Compound & Space group & Case & Theory & Result \\
\hline
TiPd5Si4 & P4/mmm & on the lattice of TiRu5Si4 & LDA & density of states within about 0.2 eV of the Fermi energy 0.563 states/eV per atom; maximum spin magnetic moment on a single atom 0.000 μ_B \\
HfTa$_{2}$N & P4/nmm, #129 & under 6 GPa & PBEsol & density of states within about 0.2 eV of the Fermi energy 0.632 states/eV per atom \\
calcium nickel nitride & P4$_{2}$/mmc, #131 & - & r2SCAN & density of states within about 0.2 eV of the Fermi energy 0.448 states/eV per atom; Drude ħω_p (rms average over x, y and z) 4.053 eV; free-carrier plasma energy in the ab plane 4.931 eV; direction-averaged ρλ 14.00 10⁻¹⁶ Ω m²; (ρλ)_ab 9.464 10⁻¹⁶ Ω m² \\
WNiB & Cmcm, #63 & constrained to the TaNiB lattice & HSE06 & density of states within about 0.2 eV of the Fermi energy 0.369 states/eV per atom \\
EuMn$_{2}$P$_{2}$ & P-3m1, #164 & constrained to the EuMn$_{2}$As$_{2}$ lattice & r2SCAN+SOC & density of states within about 0.2 eV of the Fermi energy 0.999 states/eV per atom; maximum spin magnetic moment on a single atom 6.413 μ_B; maximum absolute local orbital moment 0.334 μ_B \\
Ta2CrIr & P4/mmm & -3.6% biaxial strain in the (001) plane & LAK & density of states within about 0.2 eV of the Fermi energy 0.623 states/eV per atom; avg. Fermi velocity v$_{F}$ 3.504 10⁵ m/s; E$_{strained}$ − E$_{unstrained}$ 35.47 meV/atom; ⟨σ$_{∥}$⟩ (tension positive) -9.323 GPa \\
TaRuCo & P63/mmc & - & r2SCAN & density of states within about 0.2 eV of the Fermi energy 0.597 states/eV per atom \\
NiCo$_{2}$Si$_{3}$ & P4/mmm, #123 & constrained to the RuCo$_{2}$Si$_{3}$ lattice & WC & density of states within about 0.2 eV of the Fermi energy 0.708 states/eV per atom \\
Hf$_{2}$TiN$_{3}$ & Immm, #71 & - & SG4 & density of states within about 0.2 eV of the Fermi energy 0.367 states/eV per atom \\
Nb$_{3}$Ta$_{4}$Mo & P4/mmm, #123 & - & r2SCAN & density of states within about 0.2 eV of the Fermi energy 1.211 states/eV per atom \\
Pt$_{2}$CuAu & I4/mmm, #139 & constrained to the Pt$_{2}$CuZn lattice & PBEsol & density of states within about 0.2 eV of the Fermi energy 1.020 states/eV per atom; avg. Fermi velocity v$_{F}$ 3.450 10⁵ m/s; Drude ħω_p (rms average over x, y and z) 6.304 eV; free-carrier plasma energy in the ab plane 6.114 eV; unscreened plasma frequency along c 6.668 eV; direction-averaged ρλ 7.162 10⁻¹⁶ Ω m² \\
Zr$_{2}$TiVN$_{4}$ & P3m1, #156 & constrained to the Zr$_{2}$TiNbN$_{4}$ lattice & PBEsol & density of states within about 0.2 eV of the Fermi energy 0.560 states/eV per atom \\